Within r²SCAN+rVV10, Pd on Ge's site in alpha-GeSe (Pnma) is found to have a net atomic charge of Pd from Bader analysis, defect charge state 0 of 0.07 e, a net atomic charge of Pd from Bader analysis, defect charge state -1 of 0.02 e and a net atomic charge of Pd from Bader analysis, defect charge state -2 of -0.08 e.

Within r²SCAN+rVV10, a top Pd atom (originally bonded to 4 Cl) carrying 2 acac (the surface has 2 Cl fewer) on (110) surface of α-PdCl2 (1.55 nm² cell) (remark: a state may be metastable) is found to have a Pd Bader charge of 0.97 e, a Q_Bader(ligands, total) of -0.63 e, a displacement of the Pd atom away from the surface of 1.52 Å, a minimum Pd-surface bond length of 2.31 Å and a CN of Pd to the surface (remaining bonds, excluding ligands) of 1.